{"formula": "willemite-II Si₃N₄", "case": "O substituting for N, 1 in 16", "xc": "RPBE", "remark": "doubtful: it includes the strain energy of another functional's geometry", "substitution energy E_sub [eV]": 1.18}
{"formula": "Pt₃SSe₅", "sg": "Cm", "case": "As substituting for Se (site 5 of 5), 1 in 15", "xc": "r²SCAN+D3(BJ)", "substitution energy E_sub [eV]": 0.22}
{"formula": "GaCuSiO₄", "sg": "Cc", "case": "Mn substituting for Cu, 1 in 6", "xc": "r²SCAN+rVV10", "substitution energy E_sub [eV]": -1.72}
{"formula": "ordered Ga₀.₈Al₀.₂Sb", "sg": "Cm", "case": "Si substituting for Sb (site 1 of 5), 1 in 15", "xc": "MACE-MPA-0 (machine-learned potential)", "substitution energy E_sub [eV]": 0.70}
{"formula": "Zn₃HgS₂Te₂", "sg": "P3m1", "case": "Sb substituting for Te (site 1 of 4), 1 in 12", "xc": "PET-OMat-S (machine-learned potential)", "substitution energy E_sub [eV]": 1.24}
{"formula": "ReTi₂B₂", "sg": "P4/mbm", "case": "Cr substituting for Re, 1 in 6", "xc": "DFT-PBEsol", "substitution energy E_sub [eV]": 0.85}
{"formula": "GeSi9", "sg": "R3m", "case": "Al substituting for Si (site 9 of 9), 1 in 36", "xc": "DFT (LDA)", "substitution energy E_sub [eV]": 0.93}
{"formula": "WTaS₄", "case": "Nb substituting for Ta in a sheet, 1 in 6", "xc": "DFT-r2SCAN", "substitution energy E_sub [eV]": -0.03}
{"formula": "AlN", "case": "P substituting for N, 1 in 18", "xc": "SevenNet-0 (machine-learned potential)", "substitution energy E_sub [eV]": 4.18}
{"formula": "AlGa₂N₃", "sg": "P3m1", "case": "S substituting for N (next to 3 Al and 1 Ga), 1 in 12", "xc": "PBE+D3", "substitution energy E_sub [eV]": 2.06}
{"formula": "AlGa₂AsSb₂", "sg": "P3m1", "case": "Si substituting for Sb (next to 3 Al and 1 Ga), 1 in 8", "xc": "DFT-PBEsol", "remark": "doubtful", "substitution energy E_sub [eV]": 0.83}
{"formula": "Cu₃Se₂", "sg": "Cmm2", "case": "Br substituting for Se (8-fold site), 1 in 12", "xc": "DFT-r2SCAN", "remark": "doubtful: it includes the strain energy of another functional's geometry", "substitution energy E_sub [eV]": -0.14}
{"formula": "ordered Al₀.₇₅In₀.₂₅N", "sg": "Pm3̄m", "case": "Pb substituting for In, 1 in 4", "xc": "DFT-PBE", "substitution energy E_sub [eV]": 4.35}
{"formula": "GeSb₂S₄", "sg": "R3m", "case": "Ga substituting for Ge, 1 in 4", "xc": "PET-OMat-S (machine-learned potential)", "remark": "doubtful: it includes the strain energy of another functional's geometry", "substitution energy E_sub [eV]": -0.70}
{"formula": "AlGaIn₂P₄", "sg": "P3m1", "case": "Zn substituting for Al, 1 in 4", "xc": "SevenNet-0+D3(BJ) (machine-learned potential)", "substitution energy E_sub [eV]": 0.84}
{"formula": "Sn3SiGe2C6", "sg": "Cm", "case": "Ga substituting for Ge, 1 in 6", "xc": "PET-OMat-S (machine-learned potential)", "substitution energy E_sub [eV]": 0.29}
{"formula": "AgSrAs", "sg": "P6₃/mmc", "case": "Cd substituting for Ag, 1 in 8", "xc": "DFT-PBE", "remark": "doubtful: it includes the strain energy of another functional's geometry", "substitution energy E_sub [eV]": 0.73}
{"formula": "WSeS", "sg": "C2/m", "case": "Br substituting for S (site 1 of 2), 1 in 8", "xc": "r²SCAN+rVV10", "remark": "doubtful: it includes the strain energy of another functional's geometry", "substitution energy E_sub [eV]": 2.05}
{"formula": "MoTaCN", "sg": "P3m1", "case": "Ti substituting for Ta (next to 6 C), 1 in 8", "xc": "DFT-PBE", "substitution energy E_sub [eV]": -0.42}
{"formula": "Ta3Sn", "sg": "Pm-3n", "case": "Nb substituting for Ta, 1 in 24", "xc": "WC", "remark": "doubtful: it includes the strain energy of another functional's geometry", "substitution energy E_sub [eV]": -0.20}
{"formula": "Al4PAs2Sb", "sg": "P-42m", "case": "Se substituting for P, 1 in 4", "xc": "PBEsol+D3(BJ)", "remark": "doubtful: it includes the strain energy of another functional's geometry", "substitution energy E_sub [eV]": 0.30}
{"formula": "pyrite-type SiP2", "sg": "Pa-3", "case": "C substituting for P, 1 in 16", "xc": "DFT-r2SCAN", "remark": "doubtful: it includes the strain energy of another functional's geometry", "substitution energy E_sub [eV]": 2.04}
{"formula": "InAs", "case": "Se substituting for As, 1 in 16", "xc": "SevenNet-0 (machine-learned potential)", "substitution energy E_sub [eV]": -0.40}
{"formula": "buetschliite (CaK₂C₂O₆)", "case": "Sr substituting for K, 1 in 8", "xc": "TPSS", "remark": "doubtful: it includes the strain energy of another functional's geometry", "substitution energy E_sub [eV]": 1.11}
{"formula": "Al₄Ba", "sg": "I4/mmm", "case": "Ge substituting for Al (5-fold site), under +1.5% of biaxial strain in the (001) plane, 1 in 20", "xc": "PET-OMat-S (machine-learned potential)", "substitution energy E_sub [eV]": -0.26}
{"formula": "MoNbS₂Se₂", "sg": "P6̄m2", "case": "Sb substituting for Mo, 1 in 4", "xc": "MACE-MPA-0 (machine-learned potential)", "remark": "doubtful: it includes the strain energy of another functional's geometry", "substitution energy E_sub [eV]": 3.86}
{"formula": "TaBiS₄", "sg": "P6̄m2", "case": "Ge substituting for Bi, 1 in 4", "xc": "PBE+D3(BJ)", "substitution energy E_sub [eV]": -0.59}
{"formula": "PdAu", "sg": "R-3m", "case": "Pt substituting for Au, under +0.8% of biaxial strain in the (0001) plane ({111} on the underlying cubic axes), 1 in 16", "xc": "revPBE", "remark": "doubtful: it includes the strain energy of another functional's geometry", "substitution energy E_sub [eV]": 0.32}
{"formula": "WMo3Te8", "sg": "Pm", "case": "Sb substituting for Te (site 1 of 8), 1 in 16", "xc": "r²SCAN+D3(BJ)", "substitution energy E_sub [eV]": 0.86}
{"formula": "AlAgLi₂", "sg": "F4̄3m", "case": "Pb substituting for Al, 1 in 8", "xc": "PW91", "substitution energy E_sub [eV]": 0.09}
{"formula": "Ge3SiO8", "sg": "Cmmm", "case": "As substituting for O (site 3 of 3), 1 in 16", "xc": "vdW-DF-cx", "remark": "doubtful: it includes the strain energy of another functional's geometry", "substitution energy E_sub [eV]": 7.79}
{"formula": "Zn₃MgS₃Te", "sg": "P3m1", "case": "I substituting for Te, 1 in 4", "xc": "r²SCAN+D3(BJ)-ATM", "remark": "doubtful: it includes the strain energy of another functional's geometry", "substitution energy E_sub [eV]": 1.23}